DFT results

According to DD-PBE0 on HSE06 geometries, the Cd–Zn complex (CdGa–ZnGa) in GaN (charge 0, spin 1, about C1 symmetry, nucleus: Zn with 4 N at 2.00 to 2.02 Å, part of the defect, 2.02 Å from the atom with the most spin) has a zinc-67 nuclear quadrupole coupling constant (NQCC) of 18.8 MHz and a spin-up minus spin-down electron count in the atom's Voronoi cell of 0.035 electrons. According to r2SCAN, an In atom (with a share of the trapped electrons; neighbours O at 2.12, 2.16, 2.19, 2.34 and 2.38 Å; nearest metal In at 2.77 Å; 2.69 Å from the defect) at interstitial H (charge -1; as a hydroxyl; nearest metals Ga at 2.5 Å, In at 2.5 Å, In at 2.7 Å, In at 2.7 Å and In at 2.8 Å) in amorphous In-Ga oxide (In:Ga = 1:1) (remark: a learned potential made the glass; it may ionize in a larger cell; metals trap two of the electrons, and in HSE06 such forms are almost never as stable as charge +1; includes a lasting rearrangement of the glass) has a change in s-orbital occupation in the atomic sphere relative to the same atom in the defect-free structure of 0.12.